First-principles data

We ran PBEsol on Rb2LaOsO6 (Fm-3m) and found that its formation energy is -1.96 eV per atom.

When Fe3Ga2Si4 (Cmcm) is calculated with r2SCAN, the formation energy is -0.14 eV per atom.

We ran HSE06 on LuCuO3 (Pnma) and found that its formation energy is -2.01 eV per atom.

We ran LDA on HfZn3AlGa2 (C2/m) (remark: doubtful: it includes the strain energy of another functional's geometry) and found that its energy of mixing from HfZn3Ga3 and HfZn3Al3 in the R-3m structure is -2.814 meV/atom.

When ordered GaP0.6As0.4(010) (Cm) (slab thickness = 5.9 Å) is calculated with r²SCAN+D3(BJ)-ATM, the electron affinity is 4.86 eV.

We ran r²SCAN+D3(BJ)-ATM on an arsenic atom occupying a tellurium lattice site in Cs6OTe2 (Fm-3m) (doped with 25% arsenic) and found that its net spin moment of the cell is 1 μB and its largest spin moment on one atom is 0.840 μB.

When zinc orthostannate(110) (Cmmm) (slab thickness = 4.8 Å) is calculated with PBEsol, the ionization potential is 6.24 eV. When Zn2SnO4 (Fd-3m) is measured, the ionisation energy is 7.94 eV.

When CdAt2 (Fdd2) is calculated with PBEsol, the hole mass (harmonic mean over directions) is 0.383 m_e.

We ran PBEsol on a copper atom occupying a platinum lattice site in Y2PtSi3 (P6/mmm) (1/4 substitution) and found that its substitution energy is 1.66 eV.

When Zr2CuSi4(001) (Cmcm) (slab thickness = 9.2 Å) is calculated with r2SCAN, the mean distance to the nearest neighbour is 2.491 Å, the distance between the film's outermost nuclei is 7.586 Å and the shortest distance between two atoms is 2.248 Å.

We ran PBEsol on WCo5 (P-62m) and found that its lattice constant a is 4.353 Å and its lattice constant c is 3.988 Å.

We ran r²SCAN+rVV10+SOC on a niobium atom occupying a silicon lattice site in A15 trimolybdenum silicide (Pm-3n) (doped with 25% niobium) and found that its density of states within about 0.4 eV of the Fermi level is 0.524 states/eV per atom.

When the (010) surface of GaAl4P2Sb3 (Cm) (8.3 Å film) is calculated with r2SCAN, the ionization potential is 5.28 eV.

When chromium diarsenide (Pnn2) is calculated with r2SCAN, the largest spin moment on one atom is 2.673 μB.

When a neutral nitrogen monovacancy (next to 3 In and 3 Sc) in YSc3In2N6 (P-3m1) (36-atom cell, μi = μi(pure element)) is calculated with SCAN+rVV10 (remark: doubtful: it includes the strain energy of another functional's geometry), the formation energy is 2.82 eV.

We ran PBEsol on Zr6IrCu5 (Cmmm) and found that its formation energy is -0.27 eV per atom.